Simulation summary

## monoclinic zirconium dioxide in No. 14, nitrogen-aluminum pair (N_O–Al_Zr), charge -1, spin 1/2, on the O site with 3 Zr at a mean 2.09 Å, about C1 symmetry, nucleus: Zr with 6 O at 2.05 to 2.31 Å and 1 N at 2.22 Å, 2.22 Å from the atom with the most spin
DD-PBE0 on HSE06 geometries results
remark: this charge is never the stable one; the isotropic part is numerically unsure by about 3 MHz; the isotropic part lacks core polarization
isotropic ⁹¹Zr HFCC: 13.2 MHz

## HfZrO4 in Pc, Y on Hf's site next to interstitial H, polar orthorhombic phase, Hf and Zr in alternate (001) planes, charge +1, spin 1/2, about C1 symmetry, nucleus: Zr with 7 O at 2.06 to 2.24 Å, 2.16 Å from the atom with the most spin
r2SCAN on HSE06 geometries results
remark: the isotropic part is numerically unsure by about 3 MHz; the isotropic part lacks core polarization; in a test radical the isotropic part was over 25% off the all-electron value
isotropic ⁹¹Zr HFCC: 11.0 MHz